Calculated properties

Crystal, Space group, Case, Method, Average nearest-neighbor outward relaxation at the defect site [angstrom], Largest host-atom relaxation distance [angstrom]
Ti5V3C4, Cm, "point defect Vac(V) (q = 0) (site 2 of 3), supercell size: 36 atoms", r2SCAN, 0.093, 0.112